formula	functional	computed direct band gap [eV]
MgAgAs-type LuAuSn	r²SCAN	1.03